crystal	case	method	remark	shortest F–Mg bond length to the surface [Å]	max. F-Mg bond length (adsorbate-substrate) [Å]	H···A contact length of the accepted hydrogen bond (D = O) [Å]	z coordinate relative to the highest non-hydrogen atom of the slab without adsorbate [Å]
hydroxylated MgO(111) (13.1 bridging OH/nm²)	F atom (bonded to 3 Mg of the surface; accepting an H bond from O) of reacted CF2 (split into CHFO (with OH from the slab, with no bond to the surface) and F (on Mg)), adsorbed at a surface density of 1.09 × 10¹⁴ per cm²	r²SCAN+rVV10	other products may be lower	2.04	2.06	1.42	0.0